Computed values

ωB97X-D3(BJ) predicts that the reactant complex (RC) of Sn(N(CH3)2)4 + HCOOH → Sn(N(CH3)2)3(HCOO) + HN(CH3)2, a gas-phase protolysis (singlet state) has a ΔS(298 K, 1 bar) relative to separated reactants of -151.5 J/(mol K) and a Hirshfeld charge of the first reactant fragment of 0.14 e. ωB97X-D3(BJ) predicts that the reactant complex of the gas-phase protolysis TaCl5 + CH3CH2OH → Ta(CH3CH2O)Cl4 + HCl (singlet) has a ΔS(298 K, 1 bar) relative to separated reactants of -154.5 J/(mol K) and a Hirshfeld charge of the first reactant fragment of -0.25 e. ωB97X-D3(BJ) predicts that an intermediate of the gas-phase ligand exchange PtF6 + SiH3N(CH3)2 → Pt(N(CH3)2)F5 + SiH3F (triplet, whose only reacting bonds are the old Pt-F and the new Si-F) has a ΔS(298 K, 1 bar) relative to separated reactants of -118.8 J/(mol K), a r_F–N (extra reactant–reactant bond) of 2.13 Å, a Mayer bond index of the additional F–N bond joining the two reactants of 0.21, a r_F–Si (extra reactant–reactant bond) of 2.57 Å, a Mayer bond index of the additional F–Si bond joining the two reactants of 0.14 and a Hirshfeld charge of the first reactant fragment of -0.83 e. ωB97X-D3(BJ) gives the reactant complex of the gas-phase protolysis W(NH2)3Br2 + NH3 → W(NH2)4Br + HBr (doublet) a ΔS(298 K, 1 bar) relative to separated reactants of -144.2 J/(mol K), a Hirshfeld charge of the first reactant fragment of -0.22 e and a net unpaired spin population on the atoms from the first reactant of 1.00. ωB97X-D3(BJ) predicts that the prereaction complex for gas-phase formation of Ga(OH)3 and CH4 from Ga(CH3)(OH)2 and H2O by protonolysis (singlet state) has a ΔS(298 K, 1 bar) relative to separated reactants of -136.5 J/(mol K) and a Hirshfeld charge of the first reactant fragment of -0.17 e. ωB97X-D3(BJ) gives an intermediate of the gas-phase ligand exchange MoH(O)2Br + BH3 → MoH2(O)2 + BH2Br (singlet, whose only reacting bonds are the old Mo-Br and the new Mo-H, off the path) a ΔS(298 K, 1 bar) relative to separated reactants of -132.5 J/(mol K), a r_O–B (extra reactant–reactant bond) of 1.35 Å, a Mayer bond index of the additional O–B bond joining the two reactants of 1.15 and a Hirshfeld charge of the first reactant fragment of -0.06 e. ωB97X-D3(BJ) predicts that the reactant complex of the gas-phase ligand exchange Ti(N(CH3)2)2Cl2 + SiH3N(CH3)2 → Ti(N(CH3)2)3Cl + SiH3Cl (singlet state) has a ΔS(298 K, 1 bar) relative to separated reactants of -213.5 J/(mol K) and a Hirshfeld charge of the first reactant fragment of -0.09 e. ωB97X-D3(BJ) gives the product complex for the gas-phase protonolysis reaction Ta(CH3O)5 + HCOOH → Ta(CH3O)4(HCOO) + CH3OH (singlet state) a ΔS(298 K, 1 bar) relative to separated reactants of -184.3 J/(mol K) and a Hirshfeld charge of the first reactant fragment of 0.15 e. ωB97X-D3(BJ) gives the prereaction complex for gas-phase formation of TiH2F2 and HF from TiHF3 and H2 by protonolysis (singlet state) a ΔS(298 K, 1 bar) relative to separated reactants of -74.3 J/(mol K) and a Hirshfeld charge of the first reactant fragment of -0.05 e. ωB97X-D3(BJ) predicts that the reactant complex of the gas-phase ligand exchange MoO2Cl2 + In(CH3)3 → MoO2(CH3)Cl + In(CH3)2Cl (singlet) has a ΔS(298 K, 1 bar) relative to separated reactants of -160.4 J/(mol K) and a Hirshfeld charge of the first reactant fragment of 0.12 e. ωB97X-D3(BJ) gives the entrance-channel complex of the gas-phase WOF4 + SiH(CH3)3 → WH(O)F3 + SiF(CH3)3 exchange reaction (singlet state) a ΔS(298 K, 1 bar) relative to separated reactants of -149.0 J/(mol K) and a Hirshfeld charge of the first reactant fragment of -0.12 e. ωB97X-D3(BJ) predicts that the reactant complex of the gas-phase ligand exchange Co(acac)2 + SiH2I2 → Co(acac)I + SiH2IOC(CH3)(CHC(CH3)(O)) (quartet; acac: acetylacetonate) has a ΔS(298 K, 1 bar) relative to separated reactants of -164.4 J/(mol K), a Hirshfeld charge of the first reactant fragment of 0.05 e and a net unpaired spin population on the atoms from the first reactant of 3.00. ωB97X-D3(BJ) gives the reactant-side complex in the gas-phase protolytic ligand exchange HfCl4 + CH3CH(CH3)OH → Hf(CH3CH(CH3)O)Cl3 + HCl (singlet state) a ΔS(298 K, 1 bar) relative to separated reactants of -162.9 J/(mol K) and a Hirshfeld charge of the first reactant fragment of -0.25 e. ωB97X-D3(BJ) gives the product complex of the gas-phase ligand exchange Co(tmeda)Cl2 + SiH2I2 → Co(tmeda)ClI + SiH2ClI (quartet; tmeda: tetramethylethylenediamine) a ΔS(298 K, 1 bar) relative to separated reactants of -171.0 J/(mol K), a Hirshfeld charge of the first reactant fragment of 0.27 e and a net unpaired spin population on the atoms from the first reactant of 2.90. ωB97X-D3(BJ) predicts that the reactant complex of the gas-phase ligand exchange Hf(CH3)3I + Al(CH3)3 → Hf(CH3)4 + Al(CH3)2I (singlet) has a ΔS(298 K, 1 bar) relative to separated reactants of -207.7 J/(mol K), a r_Hf–Al (extra reactant–reactant bond) of 2.66 Å, a Mayer bond index of the additional Hf–Al bond joining the two reactants of 0.29, a r_Hf–C (extra reactant–reactant bond) of 2.61 Å, a Mayer bond index of the additional Hf–C bond joining the two reactants of 0.39 and a r_C–Al (extra reactant–reactant bond) of 2.04 Å. ωB97X-D3(BJ) gives the complex of RhCl(CO)2 with Si(CH2CHCH2)(CH3)3 formed when Rh(CH2CHCH2)(CO)2 and SiCl(CH3)3 exchange ligands in the gas phase (singlet state) a ΔS(298 K, 1 bar) relative to separated reactants of -171.2 J/(mol K) and a Hirshfeld charge of the first reactant fragment of 0.24 e. ωB97X-D3(BJ) predicts that the entrance-channel complex of the gas-phase Sc(C2H5)2Br + Zn(C2H5)2 → Sc(C2H5)3 + Zn(C2H5)Br exchange reaction (singlet state) has a ΔS(298 K, 1 bar) relative to separated reactants of -211.3 J/(mol K), a r_Sc–Zn (extra reactant–reactant bond) of 2.61 Å, a Mayer bond index of the additional Sc–Zn bond joining the two reactants of 0.15, a r_Sc–C (extra reactant–reactant bond) of 2.62 Å, a Mayer bond index of the additional Sc–C bond joining the two reactants of 0.20 and a r_C–Zn (extra reactant–reactant bond) of 2.19 Å. ωB97X-D3(BJ) gives the reactant complex of the gas-phase oxidative addition RhCp + HBr → RhHCpBr (multiplicity = 3) a ΔS(298 K, 1 bar) relative to separated reactants of -110.6 J/(mol K), a Hirshfeld charge of the first reactant fragment of -0.16 e and a net unpaired spin population on the atoms from the first reactant of 1.93. ωB97X-D3(BJ) predicts that the reactant complex of the gas-phase protolysis MoH2Cp2 + H2O2 → MoH(OOH)Cp2 + H2 (singlet) has a ΔS(298 K, 1 bar) relative to separated reactants of -136.1 J/(mol K) and a Hirshfeld charge of the first reactant fragment of 0.08 e. ωB97X-D3(BJ) gives the reactant complex of the gas-phase protolysis SnCl4 + (CH3)3CNH2 → Sn((CH3)3CNH)Cl3 + HCl (singlet) a ΔS(298 K, 1 bar) relative to separated reactants of -163.2 J/(mol K) and a Hirshfeld charge of the first reactant fragment of -0.25 e. ωB97X-D3(BJ) predicts that the product complex of the gas-phase protolysis Ru(dmpd)2 + CH3OH → Ru(CH3O)(dmpd) + Hdmpd (singlet; Hdmpd: 2,4-dimethyl-1,3-pentadiene, dmpd: 2,4-dimethylpentadienyl) has a ΔS(298 K, 1 bar) relative to separated reactants of -159.3 J/(mol K) and a Hirshfeld charge of the first reactant fragment of 0.29 e. ωB97X-D3(BJ) predicts that the prereaction complex for gas-phase formation of AlH(CH3O)2 and CH4 from AlH(CH3O)(CH3) and CH3OH by protonolysis (singlet state) has a ΔS(298 K, 1 bar) relative to separated reactants of -154.9 J/(mol K) and a Hirshfeld charge of the first reactant fragment of -0.26 e. ωB97X-D3(BJ) gives the entrance-channel complex of the gas-phase ScH2Cl + SiH4 → ScH3 + SiH3Cl exchange reaction (singlet state) a ΔS(298 K, 1 bar) relative to separated reactants of -124.7 J/(mol K), a r_Sc–Si (extra reactant–reactant bond) of 2.80 Å, a Mayer bond index of the additional Sc–Si bond joining the two reactants of 0.35, a r_Sc–H (extra reactant–reactant bond) of 2.29 Å, a Mayer bond index of the additional Sc–H bond joining the two reactants of 0.13 and a r_H–Si (extra reactant–reactant bond) of 2.39 Å. ωB97X-D3(BJ) predicts that the product complex of the gas-phase abstraction Ru(Me-amd)2(CO)2 + OH → Ru(CH3NC(CH3)NCH2)(Me-amd)(CO)2 + H2O (doublet; Me-amd: N,N'-dimethylacetamidinate) has a ΔS(298 K, 1 bar) relative to separated reactants of -141.2 J/(mol K), a Hirshfeld charge of the first reactant fragment of 0.22 e and a net unpaired spin population on the atoms from the first reactant of 0.97.